First-principles data

PBEsol run on KLaTi2O6 in Amm2, No. 38, in the KLaZr2O6 lattice finished: harmonic mean of the directional hole effective masses = 1.429 mₑ
PBEsol run on Zn4SiS6 in Cc, No. 9 finished: harmonic mean of the directional hole effective masses = 0.619 mₑ
PBEsol run on Si2As3PO14 in P1, No. 1, +2% biaxial strain parallel to (001) finished: harmonic mean of the directional hole effective masses = 2.336 mₑ, strain-induced change in total energy = 7.089 meV atom⁻¹, mean in-plane stress σ_∥ (positive = tensile) = 5.698 GPa
PBE run on Ta2O5 in Pmmn, No. 59 finished: harmonic mean of the directional hole effective masses = 2.286 mₑ
r2SCAN run on MgZn2O3 in P3m1, No. 156, at 8 GPa finished: harmonic mean of the directional hole effective masses = 0.758 mₑ
PBEsol run on ScYGaN3 in Cm finished: harmonic mean of the directional hole effective masses = 0.475 mₑ
PBE run on Na3ScF2Cl4 in I4/mmm (remark: doubtful) finished: harmonic mean of the directional hole effective masses = 3.516 mₑ
LDA run on Cd2ZnF6 in Immm, at 12 GPa (remark: doubtful) finished: harmonic mean of the directional hole effective masses = 3.599 mₑ
PBE run on CsCl-type CsAu finished: harmonic mean of the directional hole effective masses = 0.231 mₑ
PBE run on ordered Hf0.25Zr0.75O2 in C2/m, No. 12 finished: harmonic mean of the directional hole effective masses = 2.036 mₑ
PBE run on ordered PbS0.2Te0.8 in I4/mmm, No. 139 finished: harmonic mean of the directional hole effective masses = 0.141 mₑ
r2SCAN run on In2Ga3AlAs6 in P1, No. 1, +1.2% biaxial strain parallel to (001) finished: harmonic mean of the directional hole effective masses = 0.120 mₑ, strain-induced change in total energy = 3.171 meV atom⁻¹, mean in-plane stress σ_∥ (positive = tensile) = 1.774 GPa
PW91 run on ordered Rb0.5Li0.5Ta0.5Nb0.5O3 in R3m, No. 160 finished: harmonic mean of the directional hole effective masses = 1.515 mₑ
LDA run on NaMg4LaSb4 in P2/m, No. 10, in the NaMg4LaBi4 lattice finished: harmonic mean of the directional hole effective masses = 0.239 mₑ
rev-vdW-DF2 run on Li5F3Cl2 in R-3m, No. 166, at 3 GPa finished: harmonic mean of the directional hole effective masses = 0.829 mₑ
PBE run on KLiZrN2 in P-4m2 finished: harmonic mean of the directional hole effective masses = 1.136 mₑ